Simulation summary

Crystal  Space group  Case  Method  Remark  Result
Bi2In4Se9  P21/m  -  r2SCAN, over all directions  -  mean electron effective mass 0.28 electron masses
orthorhombic Ti4C3  Cmmm  -  r2SCAN  -  net magnetic moment 0.0 μB per atom
monoclinic Cu8Al15VO32  C2/m  -  r2SCAN+U  the magnetic order is undecided  largest atomic moment 1.33 μB; magnetisation 0.04 T; lead of parallel spins over the best other order -21 meV per magnetic atom
wurtz-stannite Li2CdGeO4  -  -  r2SCAN+rVV10  -  shear modulus 37 GPa; Young's modulus 97 GPa
chalcopyrite lithium aluminum telluride(110) surface  -  atoms: as cut  r2SCAN+rVV10  -  semilocal ionisation energy 5.39 eV; semilocal electron affinity 2.85 eV
tetragonal Sr2YCu2NbO8  P4/mmm  -  r2SCAN+U  -  net magnetic moment 0.0 μB per atom
tetragonal Tb2In3Pb3  P4mm  -  r2SCAN+rVV10  -  shear modulus 20 GPa; Young's modulus 53 GPa
orthorhombic perovskite lead zirconate  Pbam  Bi_Zr  the study of a defect (r2SCAN, against HSE06's band edges)  -  defect's formation energy in mid-gap, under the growth that favours it 0.39 eV
Lu2UO6  P2/c  -  r2SCAN  -  density 10.46 g/cm³; energy above competing phases 8 meV/atom; cohesive energy 7.15 eV/atom
orthorhombic ZnV3O8  Iba2  -  r2SCAN+U  the magnetic order is undecided  net magnetic moment 0.1 μB per atom
Cr2Rh3  I4/mmm  -  r2SCAN  -  formation energy -0.1 eV per atom
monoclinic CsAgS3  C2/c  -  r2SCAN+rVV10  -  net magnetic moment 0.0 μB per atom